formula; space group; method; nearest-neighbour O–S distance [Å]
C14H16N10O8S2; P-1; r2SCAN+rVV10; 1.53